Calculated properties

| Formula | Symmetry | Theory | Remark | Calculated energy band gap [eV] |
|---|---|---|---|---|
| Li2Ni3FeSc2O8 | C2 | r2SCAN+U | - | 2.3 |
| TbCrSi | P-62m | r2SCAN meta-GGA | 4f levels left out | 0.0 |